Crystal & Space group & Theory & Result \\
\hline
GaHfO$_5$Sc & No. 10 & r²SCAN+rVV10 & theoretical density 6.13 g/cm^3; formation energy ΔE$_{cp}$ relative to the most competing phases 43 meV per atom; cohesive energy E$_c$ 6.82 eV atom⁻¹ \\
Li5Ni2Sc2RuO10 & C2 & r²SCAN+U & magnetization M 0.00 μB/atom \\